When non-crystalline SiB0.234C0.065 (density 2.479 g/cm³) is calculated with r²SCAN+rVV10 (remark: a learned potential made the glass), the Cahill minimum lattice thermal conductivity at 300 K is 1.2 W/m-K, the high-T Cahill-Watson-Pohl minimum thermal conductivity is 1.5 W/m-K, the longitudinal sound velocity is 8.24 km/s and the transverse elastic wave velocity is 4.67 km/s.